compound & case & functional & donor level (+1/0) above E$_{v}$ [eV] & donor level (+1/0) below E$_{c}$ [eV] \\
\hline
CuPt-ordered In$_{2}$AsP & O replacing As (OAs) & HSE06 & 0.83 & 0.00 \\